At the B2GP-PLYP-D3(BJ)//ωB97X-D3(BJ) level, the gas-phase electron-impact dissociative ionization e + SiF(OH)3 → Si(OH)3⁺ + F + 2e (remark: not checked against measurements) shows a thermochemical threshold energy at 0 K of 13.66 eV.
According to ωB97M-V//ωB97X-D3(BJ), the gas-phase dissociative ionization e⁻ + AlMe → Al + CH3⁺ + 2 e⁻ (remark: not checked against measurements) has a thermochemical threshold energy at 0 K of 12.86 eV.